{"formula": "ordered PbSe0.5Te0.5 (110)", "sg": "I41/amd, tetragonal", "case": "slab thickness = 8.9 Å", "xc": "DFT (LDA)", "remark": "doubtful: it includes the strain energy of another functional's geometry", "surface energy per unit area [J/m²]": 0.4}
{"formula": "NiRuY2 (110)", "sg": "P4/mmm, tetragonal", "case": "slab thickness = 9.5 Å", "xc": "DFT-HSE06", "remark": "doubtful: it includes the strain energy of another functional's geometry", "surface energy per unit area [J/m²]": 1.6}
{"formula": "Cu2LaNi (001)", "sg": "P-1, triclinic", "case": "slab thickness = 12.0 Å", "xc": "MACE-MPA-0 (machine-learned potential)", "surface energy per unit area [J/m²]": 0.8}
{"formula": "CuSe2Y (11-20)", "sg": "P3m1, trigonal", "case": "slab thickness = 4.0 Å", "xc": "PET-OMat-S (machine-learned potential)", "surface energy per unit area [J/m²]": 0.4}
{"formula": "C4TiVZr2 (11-20)", "sg": "R3m, rhombohedral", "case": "slab thickness = 7.9 Å", "xc": "DFT-HSE06", "remark": "doubtful: it includes the strain energy of another functional's geometry", "surface energy per unit area [J/m²]": 3.1}
{"formula": "Co2Ge4La3 (010)", "sg": "C2/m, monoclinic", "case": "slab thickness = 4.2 Å", "xc": "BEEF-vdW", "remark": "doubtful: it includes the strain energy of another functional's geometry", "surface energy per unit area [J/m²]": 1.1}
{"formula": "AuBaO2 (11-20)", "sg": "R-3m, rhombohedral", "case": "slab thickness = 10.4 Å", "xc": "SG4", "remark": "doubtful: it includes the strain energy of another functional's geometry", "surface energy per unit area [J/m²]": 0.3}
{"formula": "rutile VO2", "sg": "P42/mnm", "case": "(001) surface, 4.2 Å film", "xc": "MACE-MPA-0 (machine-learned potential)", "surface energy per unit area [J/m²]": 1.4}
{"formula": "Ca3GaIn2Mg3 (10-10)", "sg": "P-62m, hexagonal", "case": "slab thickness = 20.6 Å", "xc": "DFT-r2SCAN", "surface energy per unit area [J/m²]": 0.9}
{"formula": "Ag2TeO3 (silver tellurite)", "sg": "P21/c, monoclinic", "case": "(001) slab, slab thickness = 10.8 Å", "xc": "DFT-r2SCAN", "surface energy per unit area [J/m²]": 0.4}
{"formula": "Au5Co (101)", "sg": "P4/mmm, tetragonal", "case": "slab thickness = 11.1 Å", "xc": "SevenNet-l3i5 (machine-learned potential)", "surface energy per unit area [J/m²]": 0.9}
{"formula": "CrKSeTe (11-20)", "sg": "R3m, rhombohedral", "case": "slab thickness = 3.9 Å", "xc": "SevenNet-0 (machine-learned potential)", "surface energy per unit area [J/m²]": 0.2}